TaOBr2I (C2/m) was studied in r2SCAN+D3(BJ), where its average distance d_avg from Ta to the 2 nearest atoms equals 1.926 Å.